Q: What does HSE06 + SOC give for electrons in HgCdO2 (space group C2/m)?
A: The thermopower at 900 K for a doping level of 1e+18 cm⁻³ is -517 μV K⁻¹, the thermopower at 900 K for a doping level of 1e+19 cm⁻³ is -321 μV K⁻¹ and the thermopower at 900 K for a doping level of 1e+20 cm⁻³ is -142 μV K⁻¹.

Q: What does r²SCAN + SOC give for conduction-band electrons in Sr2CaMgSe4 (space group P2/m)?
A: The thermopower at 900 K for a doping level of 1e+18 cm⁻³ is -636 μV K⁻¹, the thermopower at 900 K for a doping level of 1e+19 cm⁻³ is -438 μV K⁻¹, the thermopower at 900 K for a doping level of 1e+20 cm⁻³ is -247 μV K⁻¹ and the thermopower at 900 K for a doping level of 1e+21 cm⁻³ is -95 μV K⁻¹.

Q: What does hybrid DFT (HSE06) give for electrons in DyMgIn (space group P-62m)?
A: The thermopower at 900 K for a doping level of 1e+18 cm⁻³ is -26 μV K⁻¹, the thermopower at 900 K for a doping level of 1e+19 cm⁻³ is -27 μV K⁻¹, the thermopower at 900 K for a doping level of 1e+20 cm⁻³ is -28 μV K⁻¹ and the thermopower at 900 K for a doping level of 1e+21 cm⁻³ is -34 μV K⁻¹.

Q: What does HSE06 + SOC give for holes in Zn3(AsO4)2 (space group P21/c)?
A: The thermopower at 900 K for a doping level of 1e+18 cm⁻³ is 770 μV K⁻¹, the thermopower at 900 K for a doping level of 1e+19 cm⁻³ is 572 μV K⁻¹, the thermopower at 900 K for a doping level of 1e+20 cm⁻³ is 374 μV K⁻¹ and the thermopower at 900 K for a doping level of 1e+21 cm⁻³ is 184 μV K⁻¹.

Q: What does r²SCAN + SOC give for holes in C10H12N2O4Zn (space group P2/c) (remark: The holes are so heavy that they may hop rather than move in bands, which the calculation assumes)?
A: The thermopower at 900 K for a doping level of 1e+18 cm⁻³ is 829 μV K⁻¹, the thermopower at 900 K for a doping level of 1e+19 cm⁻³ is 631 μV K⁻¹, the thermopower at 900 K for a doping level of 1e+20 cm⁻³ is 432 μV K⁻¹ and the thermopower at 900 K for a doping level of 1e+21 cm⁻³ is 236 μV K⁻¹.

Q: What does r²SCAN + SOC give for conduction-band electrons in iron trialuminide (space group P42/mnm) (remark: The undoped crystal's own electrons and holes change the coefficient by 10 μV/K or more up to 10¹⁸ per cm³ at 300 K, up to 10²⁰ at 600 K and up to 10²⁰ at 900 K, and the second set's often at heavier doping and lower temperature too. Those values, of which some even have their sign reversed, hang on the gap, and on giving electrons and holes the same relaxation time. HSE06 gives these bands a gap of 0.65 eV)?
A: The thermopower at 900 K for a doping level of 1e+18 cm⁻³ is 85 μV K⁻¹, the thermopower at 900 K for a doping level of 1e+19 cm⁻³ is 65 μV K⁻¹, the thermopower at 900 K for a doping level of 1e+20 cm⁻³ is -126 μV K⁻¹ and the thermopower at 900 K for a doping level of 1e+21 cm⁻³ is -188 μV K⁻¹.

Q: What does HSE06 + SOC give for conduction-band electrons in Ca(HSeO3)2·H2O (space group P-1)?
A: The thermopower at 900 K for a doping level of 1e+18 cm⁻³ is -706 μV K⁻¹, the thermopower at 900 K for a doping level of 1e+19 cm⁻³ is -508 μV K⁻¹, the thermopower at 900 K for a doping level of 1e+20 cm⁻³ is -310 μV K⁻¹ and the thermopower at 900 K for a doping level of 1e+21 cm⁻³ is -117 μV K⁻¹.

Q: What does HSE06 + SOC give for conduction-band electrons in MgCdGe2P4 (space group I-4)?
A: The thermopower at 900 K for a doping level of 1e+18 cm⁻³ is -699 μV K⁻¹, the thermopower at 900 K for a doping level of 1e+19 cm⁻³ is -501 μV K⁻¹, the thermopower at 900 K for a doping level of 1e+20 cm⁻³ is -308 μV K⁻¹ and the thermopower at 900 K for a doping level of 1e+21 cm⁻³ is -142 μV K⁻¹.

Q: What does HSE06 + SOC give for conduction-band electrons in Y3SbO7 (space group Cmcm)?
A: The thermopower at 900 K for a doping level of 1e+18 cm⁻³ is -562 μV K⁻¹, the thermopower at 900 K for a doping level of 1e+19 cm⁻³ is -365 μV K⁻¹, the thermopower at 900 K for a doping level of 1e+20 cm⁻³ is -180 μV K⁻¹ and the thermopower at 900 K for a doping level of 1e+21 cm⁻³ is -52 μV K⁻¹.

Q: What does HSE06 + SOC give for conduction-band electrons in NASICON sodium titanium phosphate (remark: The electrons are so heavy that they may hop rather than move in bands, which the calculation assumes)?
A: The thermopower at 900 K for a doping level of 1e+18 cm⁻³ is -869 μV K⁻¹, the thermopower at 900 K for a doping level of 1e+19 cm⁻³ is -671 μV K⁻¹, the thermopower at 900 K for a doping level of 1e+20 cm⁻³ is -473 μV K⁻¹ and the thermopower at 900 K for a doping level of 1e+21 cm⁻³ is -277 μV K⁻¹.

Q: What does HSE06 + SOC give for conduction-band electrons in ordered In2Se0.5S2.5 (space group Pmmn)?
A: The thermopower at 900 K for a doping level of 1e+18 cm⁻³ is -400 μV K⁻¹, the thermopower at 900 K for a doping level of 1e+19 cm⁻³ is -211 μV K⁻¹ and the thermopower at 900 K for a doping level of 1e+20 cm⁻³ is -77 μV K⁻¹.

Q: What does r²SCAN + SOC give for electrons in YInTeO6 (space group P-31c)?
A: The thermopower at 900 K for a doping level of 1e+18 cm⁻³ is -527 μV K⁻¹, the thermopower at 900 K for a doping level of 1e+19 cm⁻³ is -331 μV K⁻¹ and the thermopower at 900 K for a doping level of 1e+20 cm⁻³ is -152 μV K⁻¹.

Task: estimate the HSE06 + SOC result for conduction-band electrons in cubic perovskite rubidium lead trichloride (space group Pm-3m).
Answer: thermopower at 900 K for a doping level of 1e+18 cm⁻³ -439 μV K⁻¹, thermopower at 900 K for a doping level of 1e+19 cm⁻³ -248 μV K⁻¹ and thermopower at 900 K for a doping level of 1e+20 cm⁻³ -103 μV K⁻¹

Task: estimate the r²SCAN + SOC result for valence-band holes in Ag2SiS3 (space group Cc).
Answer: thermopower at 900 K for a doping level of 1e+18 cm⁻³ 802 μV K⁻¹, thermopower at 900 K for a doping level of 1e+19 cm⁻³ 604 μV K⁻¹, thermopower at 900 K for a doping level of 1e+20 cm⁻³ 405 μV K⁻¹ and thermopower at 900 K for a doping level of 1e+21 cm⁻³ 206 μV K⁻¹

Task: estimate the r²SCAN + SOC result for valence-band holes in ordered Cd0.5Zn0.5Se (space group Cm).
Answer: thermopower at 900 K for a doping level of 1e+18 cm⁻³ 672 μV K⁻¹, thermopower at 900 K for a doping level of 1e+19 cm⁻³ 475 μV K⁻¹, thermopower at 900 K for a doping level of 1e+20 cm⁻³ 284 μV K⁻¹ and thermopower at 900 K for a doping level of 1e+21 cm⁻³ 126 μV K⁻¹

Task: estimate the HSE06 + SOC result for holes in Rb2Mg(H2P2O7)2·2H2O (space group P-1) (remark: The holes are so heavy that they may hop rather than move in bands, which the calculation assumes).
Answer: thermopower at 900 K for a doping level of 1e+18 cm⁻³ 839 μV K⁻¹, thermopower at 900 K for a doping level of 1e+19 cm⁻³ 640 μV K⁻¹, thermopower at 900 K for a doping level of 1e+20 cm⁻³ 442 μV K⁻¹ and thermopower at 900 K for a doping level of 1e+21 cm⁻³ 242 μV K⁻¹

Q: What does HSE06 + SOC give for holes in MgSO4·5H2O (space group P-1) (remark: The holes are so heavy that they may hop rather than move in bands, which the calculation assumes)?
A: The thermopower at 900 K for a doping level of 1e+18 cm⁻³ is 883 μV K⁻¹, the thermopower at 900 K for a doping level of 1e+19 cm⁻³ is 684 μV K⁻¹, the thermopower at 900 K for a doping level of 1e+20 cm⁻³ is 486 μV K⁻¹ and the thermopower at 900 K for a doping level of 1e+21 cm⁻³ is 288 μV K⁻¹.

Task: estimate the r²SCAN + SOC result for conduction-band electrons in bismuth(III) oxide (space group Pbcn).
Answer: thermopower at 900 K for a doping level of 1e+18 cm⁻³ -585 μV K⁻¹, thermopower at 900 K for a doping level of 1e+19 cm⁻³ -388 μV K⁻¹, thermopower at 900 K for a doping level of 1e+20 cm⁻³ -199 μV K⁻¹ and thermopower at 900 K for a doping level of 1e+21 cm⁻³ -63 μV K⁻¹

Task: estimate the HSE06 + SOC result for conduction-band electrons in Zn4BeS5 (space group I-4m2).
Answer: thermopower at 900 K for a doping level of 1e+18 cm⁻³ -466 μV K⁻¹, thermopower at 900 K for a doping level of 1e+19 cm⁻³ -274 μV K⁻¹ and thermopower at 900 K for a doping level of 1e+20 cm⁻³ -128 μV K⁻¹

Task: estimate the r²SCAN + SOC result for conduction-band electrons in barium metasilicate (space group P212121).
Answer: thermopower at 900 K for a doping level of 1e+18 cm⁻³ -534 μV K⁻¹, thermopower at 900 K for a doping level of 1e+19 cm⁻³ -337 μV K⁻¹ and thermopower at 900 K for a doping level of 1e+20 cm⁻³ -157 μV K⁻¹

Q: What does r²SCAN + SOC give for valence-band holes in Ba3Sr4O7 (space group Immm)?
A: The thermopower at 900 K for a doping level of 1e+18 cm⁻³ is 819 μV K⁻¹, the thermopower at 900 K for a doping level of 1e+19 cm⁻³ is 621 μV K⁻¹, the thermopower at 900 K for a doping level of 1e+20 cm⁻³ is 424 μV K⁻¹ and the thermopower at 900 K for a doping level of 1e+21 cm⁻³ is 233 μV K⁻¹.

Task: estimate the r²SCAN + SOC result for valence-band holes in CaBO2(OH) (space group P21/c).
Answer: thermopower at 900 K for a doping level of 1e+18 cm⁻³ 824 μV K⁻¹, thermopower at 900 K for a doping level of 1e+19 cm⁻³ 626 μV K⁻¹, thermopower at 900 K for a doping level of 1e+20 cm⁻³ 427 μV K⁻¹ and thermopower at 900 K for a doping level of 1e+21 cm⁻³ 228 μV K⁻¹

Q: What does HSE06 + SOC give for valence-band holes in BaZn3V2O8(OH)2 (space group R-3m)?
A: The thermopower at 900 K for a doping level of 1e+18 cm⁻³ is 806 μV K⁻¹, the thermopower at 900 K for a doping level of 1e+19 cm⁻³ is 608 μV K⁻¹, the thermopower at 900 K for a doping level of 1e+20 cm⁻³ is 410 μV K⁻¹ and the thermopower at 900 K for a doping level of 1e+21 cm⁻³ is 214 μV K⁻¹.

Task: estimate the HSE06 + SOC result for holes in CdBeS2 (space group I-42d).
Answer: thermopower at 900 K for a doping level of 1e+18 cm⁻³ 749 μV K⁻¹, thermopower at 900 K for a doping level of 1e+19 cm⁻³ 551 μV K⁻¹, thermopower at 900 K for a doping level of 1e+20 cm⁻³ 356 μV K⁻¹ and thermopower at 900 K for a doping level of 1e+21 cm⁻³ 177 μV K⁻¹